Formula & Symmetry & System & Theory & Remark & Formation energy E$_{f}$ [eV] \\
\hline
Pd5Au2Cu & I4/mmm & neutral Cu-on-Au antisite, 32-atom cell, from the pure elements & SOGGA & doubtful: it includes the strain energy of another functional's geometry & 0.32 \\
Rh$_{6}$B$_{2}$Sn$_{3}$Bi$_{2}$ & #189 & V$_{\mathrm{B}}^{×}$ (site 2 of 2), 26-atom cell, from the pure elements & BEEF-vdW & doubtful: it includes the strain energy of another functional's geometry & 1.21 \\
Mg$_{4}$GaSn$_{3}$ & #123 & Ga$_{\mathrm{Sn}}^{×}$ (site 1 of 2), 32-atom cell, from the pure elements & PET-MAD-S 1.6 (machine-learned potential) & - & 0.01 \\
K$_{3}$PdH$_{5}$ & #127 & V$_{\mathrm{H}}^{×}$ (1-fold site), 36-atom cell, from the pure elements & DFT-HSE06 & - & 1.20 \\